compound & symmetry & system & functional & remark & result \\
\hline
TaFeP & Pnma & r2SCAN structure, axes b < a < c & GGA-PBEsol & - & v$_{F}$ (Fermi-surface average) 2.58 ×10⁵ m/s \\
SiO$_{2}$(0001) α-quartz slab, initially clean with siloxane termination, following replacement of oxygen by chlorine (1.4 O nm⁻², 2 Cl for each) & - & A = 1.44 nm² per surface cell & r²SCAN+rVV10 & a rebuilt layer, which a real surface needn't reach & mean net Bader charge before modification, lifted surface Si atoms bonded to 2 added Cl atoms 3.35 e; Bader charge after modification (mean), lifted surface Si bonded to 2 added Cl 3.22 e; Si–O bond length before modification, averaged over the intact back bonds of raised surface Si bonded to 2 added Cl 1.605 Å; average length of the intact Si–O back bonds after surface modification (lifted surface Si bonded to 2 added Cl) 1.610 Å \\
a-InGaO (In:Ga = 1:1) & - & Ga atom (bonded to 4 O; 2.65 Å from the defect) at an O vacancy (charge +2; the missing O was bonded to 1 In and 2 Ga; nearest metals Ga at 1.9 Å, In at 2.5 Å, Ga at 2.7 Å, In at 3.4 Å and Ga at 3.5 Å) & r²SCAN & not checked against measurements; a learned potential made the glass; includes a lasting rearrangement of the glass; without the cell's charged background, about 0.2 eV higher per unit of positive charge; with the core hole its sign may differ & initial-state Ga 1s core-level binding energy shift relative to the Ga average in the defect-free film 0.31 eV; initial-state Ga 1s core-level binding energy shift relative to the same atom in the defect-free structure 0.29 eV \\
dissociation of adsorbed CH$_{2}$C(CH)CH$_{2}$ into CH$_{2}$C(C)CH$_{2}$* and H* on Al-terminated RuAl(100) & - & - & rev-vdW-DF2 & this method missed its lab check; the barrier may be too low, as DFT didn't follow the whole path & activation barrier relative to the adsorbed reactant 1.30 eV \\
EtSH adsorbed on bare bixbyite Y2O3(111) & - & adsorbed as the whole molecule, 0.52 per square nanometre & ωB97M-V//r²SCAN+rVV10 & not checked against measurements; at best metastable, as a reacted form is lower in r2SCAN+rVV10 & E$_{ad}$ (negative values indicate attraction to the surface) -1.10 eV \\
isolated system of one neutral oxygen atom and one neutral lutetium atom & - & lowest-energy electronic solution found, head-on encounter, energy as E$_{CM}$ & scalar-relativistic ωB97M-V & not checked against measurements & internuclear separation at closest approach for E = 1 eV 1.350 Å; internuclear separation at closest approach for E = 3 eV 1.312 Å; internuclear separation at closest approach for E = 10 eV 1.215 Å; internuclear separation at closest approach for E = 30 eV 1.061 Å; internuclear separation at closest approach for E = 100 eV 0.858 Å; internuclear separation at closest approach for E = 300 eV 0.670 Å \\
Ag_1 on monolayer WSe$_{2}$ & - & - & rev-vdW-DF2 & the same calculation in r2SCAN+rVV10 missed its lab check on metal adatoms & ΔE$_{ads}$ from the free atom (negative = exothermic) -0.588 eV \\
bare Ru(0001) & - & In atom (in ClIn; bonded to Cl, and to 3 Ru of the surface) of reacted InCl3 (split into ClIn (on Ru) and 2 × Cl (on Ru)), coverage 0.99 per nm² & PBEsol ΔSCF on r²SCAN+rVV10 geometries & not checked against measurements; other products may be lower & In 3d5/2 BE shift from In with 3 bonded Cl neighbors in InCl$_{3}$ vapor (WF of the adsorbate-free surface added) -4.03 eV \\
4H-silicon carbide & - & Ta$_{\mathrm{i}}$ center, 4H polytype, charge 0, spin 1/2, about C3v symmetry, nucleus: Si with 4 C at 1.86 to 2.00 Å and 1 Ta at 2.47 Å, 2.47 Å from the atom with the most spin, mean of 3 alike & DD-PBE0 on HSE06 geometries & - & integrated spin magnetization in the atom's Voronoi volume 0.047 electrons \\
formation of the GaI⁺/H⁻ ion pair in electron collisions with free GaHI molecules & - & - & ωB97M-V//ωB97X-D3(BJ) & not checked against measurements & thermochemical threshold at 0 K 9.34 eV \\
amorphous InGaZnO$_{4}$ with a low mass density of 5.24 g cm⁻³ & - & Ga atom (neighbours O at 1.80, 1.85, 1.87 and 1.99 Å; nearest metal Zn at 2.86 Å; 2.53 Å from the defect) at an O vacancy (charge +2; the missing O was bonded to 1 In, 1 Ga and 1 Zn; nearest metals In at 1.8 Å, Zn at 2.1 Å, Ga at 2.5 Å, Zn at 2.8 Å and Zn at 3.1 Å) & LAK on r²SCAN geometries & such values missed their lab check; a learned potential made the glass; includes a lasting rearrangement of the glass & C_Q (e²qQ/h) of ⁷¹Ga 33.8 MHz; asymmetry parameter of the nuclear quadrupole interaction 0.60 \\
amorphous oxide with a metal composition of In:Ga:Zn = 1:1:4 & - & Zn atom (bonded to 4 O and 1 H; to 4 O without the defect; 1.74 Å from the defect) at interstitial H (charge -1; as H on metal; nearest metals Zn at 1.7 Å, Zn at 1.7 Å, In at 2.8 Å, Ga at 3.0 Å and Zn at 3.4 Å) & HSE06 on r²SCAN geometries & such values missed their lab check; a learned potential made the glass; usually not the lowest form at this charge; the sign means little, as η is near 1 & ⁶⁷Zn quadrupole coupling C_Q (eQV_zz/h) 23.8 MHz \\
amorphous HfO$_{2}$ with 6.7 OH/nm² & - & reaction HfCl4 → HfCl3* + Cl* at a full inhibitor layer of ethanol (bound by EtOH + OH* → C2H5O* + H2O; 5.9 per nm²), less one molecule per cell,, slab cell with a surface area of 1.19 nm² & ωB97M-V//r²SCAN+rVV10 & not checked against measurements; one patch of a glass that a learned potential made; the top may be a constrained point on the way into the layer & TS energy relative to separated reactants -1.40 eV; inhibitor-induced shift in transition-state energy (inhibited minus uninhibited surface, each at its best site) 1.15 eV \\
hydroxylated α-Al2O3(0001), with 15.3 bridging OH per nm², after adsorbing 4.4 HF per nm² & - & 1.37 nm² cell & r²SCAN+rVV10 & a rebuilt layer, which a real surface needn't reach & q_Al from Bader analysis before modification, averaged over surface Al that will bond to 1 added F 2.60 e; mean QTAIM (Bader) atomic charge of surface Al in the modified surface, 1 added F attached 2.60 e; mean Al–O back-bond length before modification, for back bonds that stay intact, surface Al bonded to 1 of the added F 1.898 Å; final mean length of surviving Al–O back bonds at surface Al coordinated by 1 added F 1.888 Å \\
zinc-blende ZnS(110), with one H2S for each top Zn, a third of them split into SH and H & - & Hf atom (in Cl3Hf; bonded to 3 Cl, and to 3 S of the surface) of the adsorbed product of the step S-H* + HfCl4 → S-HfCl3* + HCl, adsorption density 0.82 nm⁻² & r²SCAN on r²SCAN+rVV10 geometries & the surface is metastable, as it has a lower form; the product may have lower forms & initial-state Bader charge of Hf (no core hole) 2.33 e \\
the reaction CH2CHCHCH2* + O* → CH2CHCCH2* + OH* on Ir(111) & - & - & optB88-vdW//rev-vdW-DF2 & not checked against measurements & reaction energy with each species adsorbed separately 0.00 eV \\